Formula	System	Theory	Remark	Energy relative to AbC AcA stacking [meV per unit cell]	Interlayer distance between facing atomic planes [Å]	Potential step (top vacuum minus bottom vacuum) [mV]
antiparallel bilayer of H-WTe2 on ZrS2 in AbC CbC stacking	stacking order: bottom → top, anions: uppercase, in-plane lattices: strained to match	DFT-LDA	not checked against measurements; rough, as the gap is nearly or fully closed	97.29	3.623	655.1